Compound, System, Functional, Remark, Activation energy Ea (reference: reactants adsorbed separately) [eV]
the reaction RuOF4* + H* → RuOF3* + HF* on Ru(0001) precovered with 11.8 H per nm², 1.02 nm² cell, r²SCAN+rVV10//rev-vdW-DF2, "the same calculation in rev-vdW-DF2 missed its lab check on clean surfaces' barriers; the barrier may be too low, as DFT didn't follow the whole path; DFT didn't follow the whole path", 1.09
RhH(CO)₄* + O* → RhH(CO)₃* + CO₂* on Rh(111) (10.2 O/nm² precoverage), 1.57 nm² cell, optB88-vdW//rev-vdW-DF2, "the same calculation in rev-vdW-DF2 missed its lab check on clean surfaces' barriers; it may split as it lands; the barrier may be too high, as the path starts above the reactants' lowest state", 1.53
the reaction MoH2Cp2* + O* → MoH2(Cp)* + cyclo[CH(O)CHCHCHCH]* on Mo(111), -, rev-vdW-DF2, "this method missed its lab check; an adsorbate's ring lies on the surface, and has nearly left its metal; the barrier may be far too high, as the path may not begin at the reactant's lowest pose; DFT didn't follow the whole path", 2.25